Relaxed structures from a DFT study of the reaction SiCl4 → SiCl3* + Cl* (dissociative adsorption) on bare monoclinic HfO2(-111)

They can include metastable forms and reference structures, such as a clean host or a free molecule. Learned potentials proposed many of the starting structures, and made any amorphous part.

A slab (Cl4Hf36O72Si), relaxed in r2SCAN+rVV10 with the first 36 atoms held:
113
Lattice="11.8704 0 0 -4.9449 11.0328 0 0 0 27.5" pbc="T T F"
O 7.925 3.174 6
O 2.319 6.852 6
O -3.286 10.529 6
O 10.59 0.415 6.448
O 4.985 4.093 6.448
O -0.62 7.771 6.448
O 4.385 0.5 6.553
O -1.22 4.177 6.553
O 5.045 7.855 6.553
O 8.164 0.628 6.949
Hf 9.442 2.306 6.904
O 2.559 4.306 6.949
Hf 3.837 5.984 6.904
O -3.046 7.983 6.949
Hf -1.768 9.662 6.904
O 1.771 1.988 7.136
O 8.036 5.665 7.136
O 2.431 9.343 7.136
Hf 3.791 2.556 7.16
Hf -1.815 6.234 7.16
Hf 4.451 9.911 7.16
Hf 6.25 0.095 7.445
Hf 0.579 0.316 7.425
Hf 0.645 3.773 7.445
Hf 6.844 3.994 7.425
Hf 6.91 7.45 7.445
Hf 1.239 7.671 7.425
O 5.826 2.099 7.943
O 0.221 5.776 7.943
O 6.486 9.454 7.943
O -0.571 2.208 8.154
O 5.695 5.886 8.154
O 0.089 9.564 8.154
O 8.513 3.061 8.492
O 2.908 6.738 8.492
O -2.697 10.416 8.492
O 3.733 2.876 9.129
O -1.868 6.57 9.129
O 4.393 10.247 9.132
O 6.637 0.176 9.505
O 1.028 3.86 9.493
O 7.295 7.534 9.498
O 0.225 0.262 9.729
O 6.49 3.937 9.732
O 0.889 7.626 9.736
Hf 5.496 2.024 10.04
Hf -0.123 5.7 10.032
Hf 6.143 9.381 10.03
O 4.224 0.426 10.24
O -1.399 4.11 10.195
O 4.88 7.783 10.208
Hf -0.283 2.244 10.266
Hf 5.982 5.914 10.276
Hf 0.364 9.599 10.306
Hf 8.53 3.528 10.513
O 4.031 5.354 10.549
Hf 2.936 7.2 10.477
Hf -2.674 10.888 10.493
O 9.65 1.674 10.574
O -1.575 9.023 10.566
Hf 8.376 0.102 10.746
Hf 2.765 3.761 10.734
Hf -2.841 7.423 10.74
O 1.767 1.831 11.036
O 8.026 5.507 11.039
O 2.436 9.188 11.052
O 7.221 1.913 11.298
O 1.616 5.604 11.273
O -3.986 9.277 11.276
O 4.526 2.934 11.621
O -1.092 6.563 11.638
O 5.179 10.246 11.635
O -0.235 2.776 12.253
O 5.988 6.345 12.297
O 0.393 9.981 12.346
O 8.781 3.554 12.64
O 3.22 7.254 12.604
O -2.357 10.912 12.625
O 2.429 3.699 12.812
O -3.198 7.334 12.82
O 3.082 11.018 12.831
Hf 2.15 9.062 13.226
Hf 1.387 1.804 13.329
Hf 2 5.685 13.337
Hf -3.602 9.332 13.325
Hf 7.606 1.961 13.414
Hf 7.673 5.428 13.357
O 0.242 0.104 13.591
Hf 4.462 3.224 13.593
Hf -1.14 6.902 13.608
O 0.884 7.49 13.609
Hf 5.146 10.582 13.603
O 5.62 1.414 13.671
O 6.484 3.741 13.726
Hf -1.191 3.481 13.848
O 0.103 5.168 13.842
O 6.374 8.817 13.843
Hf 5.089 7.129 13.895
Hf -0.635 10.873 13.872
O 9.608 1.593 14.081
O 3.87 5.29 14.212
O -1.725 8.915 14.182
O 3.238 1.718 14.273
O -2.331 5.353 14.307
O 3.945 9.027 14.279
O 0.33 2.616 14.754
O 6.608 6.269 14.782
O 1.104 9.985 14.819
Cl 7.602 0.896 16.047
Si 1.319 10.223 16.465
Cl -0.783 10.881 16.521
Cl 1.957 8.231 16.753
Cl 1.49 10.647 18.532

A slab (Cl4Hf36O72Si), relaxed in r2SCAN+rVV10 with the first 36 atoms held:
113
Lattice="11.8704 0 0 -4.9449 11.0328 0 0 0 27.5" pbc="T T F"
O 7.924 3.174 6
O 2.319 6.852 6
O -3.286 10.529 6
O 10.59 0.416 6.448
O 4.985 4.093 6.448
O -0.62 7.771 6.448
O 4.385 0.5 6.553
O -1.22 4.177 6.553
O 5.045 7.855 6.553
O 8.164 0.628 6.949
Hf 9.442 2.306 6.904
O 2.559 4.306 6.949
Hf 3.837 5.984 6.904
O -3.046 7.983 6.949
Hf -1.768 9.662 6.904
O 1.771 1.988 7.136
O 8.036 5.665 7.136
O 2.431 9.343 7.136
Hf 3.79 2.556 7.16
Hf -1.815 6.234 7.16
Hf 4.451 9.911 7.16
Hf 6.25 0.095 7.445
Hf 0.579 0.316 7.425
Hf 0.645 3.773 7.445
Hf 6.844 3.994 7.425
Hf 6.91 7.45 7.445
Hf 1.239 7.671 7.425
O 5.826 2.098 7.943
O 0.221 5.776 7.943
O 6.486 9.454 7.943
O -0.571 2.208 8.154
O 5.695 5.886 8.154
O 0.09 9.564 8.154
O 8.513 3.06 8.492
O 2.908 6.738 8.492
O -2.697 10.416 8.492
O 3.733 2.876 9.129
O -1.868 6.571 9.129
O 4.393 10.247 9.132
O 6.637 0.176 9.505
O 1.029 3.86 9.493
O 7.295 7.534 9.498
O 0.226 0.262 9.729
O 6.491 3.937 9.732
O 0.89 7.625 9.736
Hf 5.496 2.024 10.04
Hf -0.123 5.699 10.033
Hf 6.143 9.381 10.03
O 4.224 0.426 10.24
O -1.399 4.11 10.195
O 4.88 7.783 10.208
Hf -0.283 2.244 10.266
Hf 5.982 5.914 10.277
Hf 0.365 9.599 10.306
Hf 8.531 3.528 10.513
O 4.031 5.354 10.549
Hf 2.936 7.2 10.477
Hf -2.674 10.888 10.494
O 9.651 1.674 10.575
O -1.574 9.023 10.567
Hf 8.376 0.102 10.746
Hf 2.765 3.76 10.734
Hf -2.841 7.424 10.74
O 1.767 1.831 11.036
O 8.026 5.507 11.039
O 2.436 9.188 11.052
O 7.221 1.913 11.298
O 1.616 5.604 11.273
O -3.986 9.276 11.277
O 4.526 2.933 11.621
O -1.091 6.562 11.638
O 5.179 10.245 11.636
O -0.235 2.776 12.253
O 5.988 6.345 12.297
O 0.393 9.982 12.345
O 8.781 3.554 12.64
O 3.22 7.254 12.604
O -2.357 10.912 12.624
O 2.429 3.7 12.813
O -3.197 7.334 12.821
O 3.083 11.018 12.831
Hf 2.15 9.063 13.226
Hf 1.388 1.804 13.329
Hf 2 5.685 13.337
Hf -3.602 9.332 13.325
Hf 7.606 1.961 13.414
Hf 7.673 5.428 13.357
O 0.242 0.104 13.591
Hf 4.463 3.223 13.592
Hf -1.139 6.902 13.608
O 0.884 7.491 13.608
Hf 5.146 10.582 13.603
O 5.62 1.415 13.672
O 6.484 3.742 13.726
Hf -1.191 3.481 13.849
O 0.103 5.169 13.842
O 6.374 8.817 13.844
Hf 5.089 7.129 13.895
Hf -0.635 10.873 13.872
O 9.609 1.594 14.081
O 3.87 5.291 14.212
O -1.724 8.916 14.182
O 3.238 1.718 14.273
O -2.33 5.353 14.307
O 3.945 9.027 14.28
O 0.331 2.617 14.754
O 6.608 6.27 14.782
O 1.104 9.985 14.818
Cl 7.604 0.895 16.046
Si 1.319 10.222 16.466
Cl -0.783 10.881 16.522
Cl 1.948 8.228 16.754
Cl 1.493 10.645 18.531

A slab (Cl4Hf36O72Si), relaxed in r2SCAN+rVV10 with the first 36 atoms held:
113
Lattice="11.8704 0 0 -4.9449 11.0328 0 0 0 27.5" pbc="T T F"
O 7.925 3.174 6
O 2.319 6.852 6
O -3.286 10.529 6
O 10.59 0.415 6.448
O 4.985 4.093 6.448
O -0.62 7.771 6.448
O 4.385 0.5 6.553
O -1.22 4.177 6.553
O 5.045 7.855 6.553
O 8.164 0.628 6.949
Hf 9.442 2.306 6.904
O 2.559 4.306 6.949
Hf 3.837 5.984 6.904
O -3.046 7.983 6.949
Hf -1.768 9.662 6.904
O 1.771 1.988 7.136
O 8.036 5.665 7.136
O 2.431 9.343 7.136
Hf 3.791 2.556 7.16
Hf -1.815 6.234 7.16
Hf 4.451 9.911 7.16
Hf 6.25 0.095 7.445
Hf 0.579 0.316 7.425
Hf 0.645 3.773 7.445
Hf 6.844 3.994 7.425
Hf 6.91 7.45 7.445
Hf 1.239 7.671 7.425
O 5.826 2.099 7.943
O 0.221 5.776 7.943
O 6.486 9.454 7.943
O -0.571 2.208 8.154
O 5.695 5.886 8.154
O 0.089 9.564 8.154
O 8.513 3.061 8.492
O 2.908 6.738 8.492
O -2.697 10.416 8.492
O 3.739 2.89 9.132
O -1.868 6.593 9.135
O 4.397 10.265 9.117
O 6.632 0.182 9.498
O 1.037 3.863 9.496
O 7.303 7.529 9.497
O 0.219 0.265 9.731
O 6.501 3.95 9.734
O 0.89 7.628 9.732
Hf 5.485 2.024 10.032
Hf -0.128 5.711 10.029
Hf 6.163 9.374 10.038
O 4.214 0.43 10.226
O -1.397 4.116 10.159
O 4.878 7.776 10.166
Hf -0.275 2.247 10.279
Hf 5.987 5.923 10.274
Hf 0.359 9.611 10.293
Hf 8.544 3.558 10.5
Hf 2.945 7.194 10.463
Hf -2.698 10.876 10.507
O 9.66 1.681 10.611
O 4.04 5.345 10.569
O -1.556 9.032 10.583
Hf 8.382 0.102 10.712
Hf 2.762 3.751 10.743
Hf -2.847 7.46 10.773
O 1.774 1.831 11.038
O 2.424 9.185 11.034
O 8.04 5.534 11.059
O 7.224 1.93 11.275
O 1.623 5.606 11.275
O -3.98 9.275 11.268
O 4.535 2.899 11.641
O -1.083 6.567 11.648
O 5.089 10.166 11.599
O -0.204 2.868 12.245
O 6.015 6.404 12.283
O 0.44 10.082 12.343
O 8.824 3.591 12.612
O 3.255 7.267 12.583
O -2.33 10.909 12.64
O 8.034 0.004 12.818
O 2.439 3.69 12.827
O -3.169 7.405 12.879
O 0.132 0.182 13.16
Hf 2.198 9.062 13.173
Hf 1.389 1.789 13.34
Hf 7.616 2.008 13.326
Hf 7.704 5.478 13.345
Hf 2.027 5.681 13.326
Hf -3.59 9.403 13.468
Hf 5.14 10.616 13.548
Hf 4.488 3.239 13.603
Hf -1.094 6.919 13.611
O 0.948 7.5 13.625
O 6.505 3.791 13.653
Hf -1.181 3.506 13.843
O 6.338 8.876 13.795
O 5.715 1.436 13.867
O 0.145 5.177 13.896
Hf 5.113 7.172 13.877
Hf -0.638 10.858 13.858
O 9.515 1.623 14.145
O -1.505 8.912 14.114
O 3.293 1.715 14.25
O 3.891 5.297 14.204
O -2.309 5.37 14.308
O 3.915 9.036 14.307
O 0.294 2.565 14.753
O 6.622 6.309 14.773
O 1.161 9.941 14.851
Cl -3.466 10.464 15.702
Si 1.404 10.26 16.391
Cl 7.865 0.553 16.68
Cl 4.592 0.114 16.958
Cl 1.757 8.598 17.483

A slab (Cl4Hf36O72Si), relaxed in r2SCAN+rVV10 with the first 36 atoms held:
113
Lattice="11.8704 0 0 -4.9449 11.0328 0 0 0 27.5" pbc="T T F"
O 7.925 3.174 6
O 2.319 6.852 6
O -3.286 10.529 6
O 10.59 0.415 6.448
O 4.985 4.093 6.448
O -0.62 7.771 6.448
O 4.385 0.5 6.553
O -1.22 4.177 6.553
O 5.045 7.855 6.553
O 8.164 0.628 6.949
Hf 9.442 2.306 6.904
O 2.559 4.306 6.949
Hf 3.837 5.984 6.904
O -3.046 7.983 6.949
Hf -1.768 9.662 6.904
O 1.771 1.988 7.136
O 8.036 5.665 7.136
O 2.431 9.343 7.136
Hf 3.791 2.556 7.16
Hf -1.815 6.234 7.16
Hf 4.451 9.911 7.16
Hf 6.25 0.095 7.445
Hf 0.579 0.316 7.425
Hf 0.645 3.773 7.445
Hf 6.844 3.994 7.425
Hf 6.91 7.45 7.445
Hf 1.239 7.671 7.425
O 5.826 2.099 7.943
O 0.221 5.776 7.943
O 6.486 9.454 7.943
O -0.571 2.208 8.154
O 5.695 5.886 8.154
O 0.089 9.564 8.154
O 8.513 3.061 8.492
O 2.908 6.738 8.492
O -2.697 10.416 8.492
O 3.741 2.893 9.129
O -1.871 6.59 9.135
O 4.397 10.257 9.121
O 6.635 0.178 9.498
O 1.033 3.866 9.494
O 7.306 7.534 9.502
O 0.217 0.263 9.733
O 6.498 3.948 9.732
O 0.89 7.631 9.733
Hf 5.488 2.025 10.03
Hf -0.132 5.713 10.032
Hf 6.162 9.374 10.038
O 4.214 0.431 10.213
O -1.396 4.111 10.165
O 4.877 7.778 10.163
Hf -0.276 2.249 10.277
Hf 5.987 5.924 10.274
Hf 0.356 9.613 10.297
Hf 8.543 3.553 10.502
Hf 2.945 7.197 10.465
Hf -2.695 10.887 10.499
O 9.657 1.673 10.606
O 4.043 5.348 10.576
O -1.559 9.035 10.585
Hf 8.382 0.097 10.716
Hf 2.762 3.753 10.735
Hf -2.841 7.452 10.781
O 1.767 1.841 11.023
O 2.42 9.183 11.048
O 8.032 5.524 11.058
O 7.223 1.926 11.272
O 1.625 5.609 11.266
O -3.977 9.281 11.284
O 4.534 2.894 11.637
O 5.105 10.17 11.612
O -1.095 6.552 11.651
O -0.217 2.833 12.256
O 6.015 6.426 12.281
O 0.456 10.117 12.347
O 8.834 3.574 12.613
O 3.252 7.276 12.586
O -2.342 10.958 12.612
O 8.027 0.001 12.817
O 2.435 3.695 12.814
O -3.203 7.376 12.877
O 0.143 0.171 13.239
Hf 2.175 9.068 13.18
Hf 1.394 1.796 13.344
Hf 7.607 1.998 13.325
Hf 7.704 5.472 13.346
Hf 2.024 5.68 13.314
Hf -3.58 9.403 13.434
Hf 4.492 3.26 13.595
O 6.502 3.786 13.629
Hf -1.104 6.903 13.632
O 0.944 7.49 13.582
Hf 5.135 10.615 13.563
Hf -0.669 10.88 13.844
O 5.729 1.417 13.902
Hf -1.184 3.498 13.855
O 0.145 5.154 13.871
Hf 5.115 7.175 13.878
O -1.52 8.905 13.927
O 6.361 8.887 13.887
O 9.477 1.601 14.194
O 3.309 1.753 14.239
O 3.893 5.3 14.195
O -2.32 5.347 14.319
O 3.91 9.05 14.281
O 0.292 2.559 14.763
O 6.608 6.286 14.774
O 0.955 9.814 14.972
Cl -3.039 10.556 15.641
Si 0.815 9.113 16.405
Cl -0.472 7.473 16.452
Cl 2.575 8.368 17.084
Cl 0.08 10.454 17.73

A slab (Cl4Hf36O72Si), relaxed in r2SCAN+rVV10 with the first 36 atoms held:
113
Lattice="11.8704 0 0 -4.9449 11.0328 0 0 0 27.5" pbc="T T F"
O 7.925 3.174 6
O 2.319 6.852 6
O -3.286 10.529 6
O 10.59 0.415 6.448
O 4.985 4.093 6.448
O -0.62 7.771 6.448
O 4.385 0.5 6.553
O -1.22 4.177 6.553
O 5.045 7.855 6.553
O 8.164 0.628 6.949
Hf 9.442 2.306 6.904
O 2.559 4.306 6.949
Hf 3.837 5.984 6.904
O -3.046 7.983 6.949
Hf -1.768 9.662 6.904
O 1.771 1.988 7.136
O 8.036 5.665 7.136
O 2.431 9.343 7.136
Hf 3.791 2.556 7.16
Hf -1.815 6.234 7.16
Hf 4.451 9.911 7.16
Hf 6.25 0.095 7.445
Hf 0.579 0.316 7.425
Hf 0.645 3.773 7.445
Hf 6.844 3.994 7.425
Hf 6.91 7.45 7.445
Hf 1.239 7.671 7.425
O 5.826 2.099 7.943
O 0.221 5.776 7.943
O 6.486 9.454 7.943
O -0.571 2.208 8.154
O 5.695 5.886 8.154
O 0.089 9.564 8.154
O 8.513 3.061 8.492
O 2.908 6.738 8.492
O -2.697 10.416 8.492
O 3.74 2.89 9.127
O -1.876 6.583 9.138
O 4.396 10.239 9.132
O 6.637 0.174 9.5
O 1.025 3.862 9.497
O 7.307 7.534 9.506
O 0.219 0.254 9.735
O 6.498 3.944 9.739
O 0.892 7.631 9.73
Hf 5.49 2.026 10.033
Hf 6.157 9.366 10.033
Hf -0.149 5.723 10.069
O 4.217 0.433 10.215
O -1.401 4.105 10.191
O 4.877 7.784 10.19
Hf -0.283 2.248 10.26
Hf 5.995 5.927 10.276
Hf 0.358 9.599 10.288
Hf 8.536 3.536 10.506
Hf 2.942 7.191 10.467
Hf -2.683 10.894 10.481
O 9.641 1.667 10.563
O 4.046 5.349 10.562
O -1.572 9.044 10.579
Hf 8.383 0.094 10.732
Hf 2.761 3.76 10.728
Hf -2.792 7.411 10.809
O 1.758 1.844 11.013
O 2.427 9.182 11.047
O 8.03 5.516 11.072
O 7.21 1.902 11.288
O 1.631 5.607 11.263
O -3.984 9.266 11.299
O 4.516 2.894 11.638
O 5.168 10.226 11.646
O -1.091 6.568 11.669
O -0.266 2.732 12.257
O 6.006 6.407 12.287
O 0.403 10.046 12.335
O 8.792 3.526 12.605
O 3.24 7.263 12.595
O -2.383 10.965 12.59
O 2.419 3.692 12.81
O 3.073 11.015 12.83
O -3.153 7.362 12.929
Hf 2.163 9.045 13.183
Hf 1.371 1.818 13.321
Hf 7.683 5.438 13.349
Hf 1.979 5.688 13.317
Hf -3.622 9.368 13.34
Hf 7.593 1.977 13.354
O 0.211 0.122 13.589
Hf 4.456 3.232 13.602
O 0.9 7.5 13.566
Hf 5.124 10.583 13.612
O 6.473 3.764 13.651
O 5.658 1.429 13.819
O 0.09 5.138 13.767
Hf -0.681 10.876 13.808
Hf -1.211 3.479 13.851
Hf -1.135 6.895 13.867
Hf 5.093 7.131 13.891
O 6.35 8.836 13.884
O 9.515 1.58 14.162
O 3.863 5.283 14.198
O -1.753 9.113 14.217
O 3.236 1.703 14.278
O 9.506 5.258 14.292
O 3.902 9.031 14.319
O 0.317 2.612 14.757
O 6.591 6.252 14.779
O 1.102 9.934 14.846
Cl -0.72 7.04 16.254
Si 1.289 10.39 16.36
Cl 7.525 0.955 16.479
Cl 4.36 0.052 16.85
Cl 1.954 9.002 17.641

A slab (Cl4Hf36O72Si), relaxed in r2SCAN+rVV10 with the first 36 atoms held:
113
Lattice="11.8704 0 0 -4.9449 11.0328 0 0 0 27.5" pbc="T T F"
O 7.924 3.174 6
O 2.319 6.852 6
O -3.286 10.529 6
O 10.59 0.416 6.448
O 4.985 4.093 6.448
O -0.62 7.771 6.448
O 4.385 0.5 6.553
O -1.22 4.177 6.553
O 5.045 7.855 6.553
O 8.164 0.628 6.949
Hf 9.442 2.306 6.904
O 2.559 4.306 6.949
Hf 3.837 5.984 6.904
O -3.046 7.983 6.949
Hf -1.768 9.662 6.904
O 1.771 1.988 7.136
O 8.036 5.665 7.136
O 2.431 9.343 7.136
Hf 3.79 2.556 7.16
Hf -1.815 6.234 7.16
Hf 4.451 9.911 7.16
Hf 6.25 0.095 7.445
Hf 0.579 0.316 7.425
Hf 0.645 3.773 7.445
Hf 6.844 3.994 7.425
Hf 6.91 7.45 7.445
Hf 1.239 7.671 7.425
O 5.826 2.098 7.943
O 0.221 5.776 7.943
O 6.486 9.454 7.943
O -0.571 2.208 8.154
O 5.695 5.886 8.154
O 0.09 9.564 8.154
O 8.513 3.06 8.492
O 2.908 6.738 8.492
O -2.697 10.416 8.492
O 3.741 2.893 9.129
O -1.871 6.59 9.136
O 4.397 10.257 9.122
O 6.635 0.178 9.499
O 1.033 3.866 9.494
O 7.306 7.534 9.502
O 0.217 0.262 9.733
O 6.498 3.948 9.732
O 0.89 7.632 9.733
Hf 5.489 2.024 10.03
Hf -0.131 5.713 10.033
Hf 6.162 9.373 10.039
O 4.214 0.431 10.214
O -1.395 4.111 10.167
O 4.877 7.779 10.165
Hf -0.276 2.249 10.277
Hf 5.988 5.923 10.275
Hf 0.356 9.613 10.298
Hf 8.543 3.552 10.502
Hf 2.945 7.198 10.466
Hf -2.695 10.887 10.499
O 9.657 1.673 10.605
O 4.043 5.348 10.576
O -1.559 9.035 10.584
Hf 8.383 0.097 10.717
Hf 2.762 3.753 10.734
Hf -2.841 7.451 10.782
O 1.767 1.841 11.022
O 2.42 9.183 11.049
O 8.032 5.523 11.057
O 7.224 1.926 11.272
O 1.625 5.609 11.266
O -3.977 9.28 11.286
O 4.534 2.894 11.637
O 5.108 10.172 11.614
O -1.095 6.553 11.651
O -0.218 2.828 12.257
O 6.014 6.424 12.282
O 0.456 10.115 12.348
O 8.834 3.572 12.613
O 3.251 7.276 12.587
O -2.343 10.96 12.612
O 8.026 0 12.818
O 2.435 3.695 12.813
O -3.205 7.372 12.877
O 0.145 0.168 13.249
Hf 2.173 9.067 13.182
Hf 1.394 1.796 13.343
Hf 7.607 1.997 13.326
Hf 7.704 5.471 13.348
Hf 2.024 5.68 13.315
Hf -3.579 9.401 13.433
Hf 4.492 3.26 13.595
O 6.502 3.785 13.63
Hf -1.104 6.901 13.632
O 0.945 7.488 13.588
Hf 5.135 10.614 13.565
Hf -0.671 10.88 13.846
O 5.728 1.415 13.902
Hf -1.184 3.496 13.855
O 0.144 5.152 13.867
Hf 5.116 7.174 13.879
O -1.52 8.902 13.917
O 6.362 8.885 13.889
O 9.477 1.6 14.196
O 3.309 1.754 14.239
O 3.893 5.299 14.195
O -2.321 5.345 14.32
O 3.91 9.05 14.281
O 0.293 2.559 14.764
O 6.608 6.284 14.775
O 0.949 9.812 14.975
Cl -3.015 10.549 15.643
Cl -0.503 7.477 16.447
Si 0.81 9.096 16.402
Cl 2.566 8.315 17.054
Cl 0.111 10.43 17.753
